Computed values

compound  symmetry  system  method  electron work function [eV]
intermetallic Sc<sub>3</sub>Zr<sub>2</sub>Co<sub>2</sub>  C2/m  (0 0 1) surface plane, Sc-terminated, with Co beneath  r2SCAN meta-GGA  2.87
MnFeGe  P-3m1  (10-11) surface, ending in Mn over Ge  r2SCAN meta-GGA  4.12
Tb<sub>3</sub>Ru<sub>2</sub>Ge<sub>3</sub> (terbium ruthenium germanide)  Cmcm  (0 1 0) surface plane, terminated by 2 Tb, with 2 Ge beneath  r2SCAN meta-GGA  2.91
intermetallic BaAl<sub>4</sub>  I4/mmm  (1 0 1) surface plane, terminated by half a plane of Ba, with Al beneath  r2SCAN meta-GGA  2.42
Eckstrom–Adcock carbide (Fe<sub>7</sub>C<sub>3</sub>)  P6<sub>3</sub>mc  (10-11) surface plane, terminated by 3 Fe, with Fe<sub>2</sub>C<sub>2</sub> beneath  r2SCAN meta-GGA  4.10
La2Pd3AuSn4  P-4m2  (100) surface, ending in LaPdAuSn2 over LaPd2Sn2  r2SCAN meta-GGA  4.16
Zr<sub>3</sub>Ru<sub>3</sub>Ge<sub>2</sub>Si  P-62m  (10-10) surface plane, Zr-terminated, with Ge beneath  r2SCAN meta-GGA  3.92
intermetallic ScTi<sub>2</sub>Cu<sub>4</sub>  I4/mmm  (1 0 1) surface plane, terminated by half a plane of Sc, with Cu beneath  r2SCAN meta-GGA  3.60
intermetallic YMgNi<sub>4</sub>  F-43m  (1 0 0) surface plane, terminated by half a plane of Mg, with 2 Ni beneath  r2SCAN meta-GGA  4.01
TiMnPd6  P4/mmm  (100) surface, ending in TiMnPd2 over 4 Pd  r2SCAN meta-GGA  4.46
intermetallic HoMgIn  P-62m  (0001) surface plane, Mg<sub>3</sub>In<sub>2</sub>-terminated, with Ho<sub>3</sub>In beneath  r2SCAN meta-GGA  3.90
La<sub>6</sub>PS<sub>5</sub>  C2/m  (1 0 -1) surface plane, La<sub>6</sub>PS<sub>5</sub>-terminated, with La<sub>6</sub>PS<sub>5</sub> beneath  r²SCAN+rVV10  2.16